Simulation summary

AlGa$_{3}$SeTe$_{2}$S$_{3}$ [Cm] was studied in vdW-DF2 (remark: doubtful: it includes the strain energy of another functional's geometry), where its energy relative to the composition-weighted average of Ga$_{3}$AlSeTe$_{5}$ and Ga$_{3}$AlSeS$_{5}$ in their Cm forms equals 46.25 meV atom⁻¹. Ba$_{2}$Sb$_{2}$O$_{2}$Te$_{3}$ [C2/m] was studied in r2SCAN-L (remark: doubtful), where its m$_{h}$* (harmonic average over directions) equals 0.269 m_0. Within r²SCAN, TiZr$_{2}$Mg$_{3}$N$_{6}$ [C2/m] is found to have a calculated band gap of 1.12 eV. Sn$_{4}$GaZnRh$_{6}$ [P6/mmm] was studied in HSE, where its heat of formation equals -0.54 eV atom⁻¹. Within GGA-PBEsol, TiNbSi$_{4}$ [Amm2] is found to have an average volume per atom of 14.3 A^3/atom. Within r2SCAN0, disodium disulfide (NaS) [P-1] is found to have a calculated smallest direct gap of 3.876 eV. Within MACE-MPA-0 (machine-learned potential), Cu$_{2}$SiS$_{3}$ [Imm2] ((010) biaxial strain, ε = -2.25%) is found to have a ΔE vs. the undeformed cell of 7.926 meV atom⁻¹ and an average in-plane stress (tensile positive) of -3.228 GPa. Within r²SCAN, Al$_{2}$PAs [R3m] is found to have an average volume per atom of 21.6 A^3/atom. Within PET-OMat-S (machine-learned potential), In$_{3}$Nb [I4/mmm] is found to have an incompressibility of 88 GPa. Within HSE, Ni$_{2}$Pt$_{2}$Co [I4mm] is found to have an electronic density of states near the Fermi level (within about 0.2 eV) of 0.378 states/eV per atom, a spin polarization near the Fermi level of -40.20 % and a largest atomic spin magnetic moment of 2.169 μB. Within r2SCAN+D3(BJ), CO2 [Pnma] (at 1 GPa) is found to have a longest O bond length in the first coordination shell of 1.160 angstrom and a volumetric strain of -7.978 %. SiAs [I4mm] (on the lattice of GeAs) was studied in HISS, where its electronic density of states near the Fermi level (within about 0.2 eV) equals 0.182 states/eV per atom and its avg. Fermi velocity v$_{F}$ equals 17.32 10⁵ m/s. Within HISS, TlBiS2 [R3m] is found to have a lowest zone-center optical phonon frequency (negative if imaginary) of 34.06 cm^-1. Y$_{5}$N [C2/m] was studied in PET-MAD-S 1.6 (machine-learned potential), where its average volume per atom equals 27.2 A^3/atom. Within r²SCAN, elemental ruthenium (Ru) [Cmcm] is found to have an electronic density of states near the Fermi level (within about 0.4 eV) of 0.788 states/eV per atom. ZnPb$_{3}$SeTe$_{3}$ [Amm2] was studied in HLE16 (remark: doubtful), where its conduction-band effective mass equals 0.31 m_0.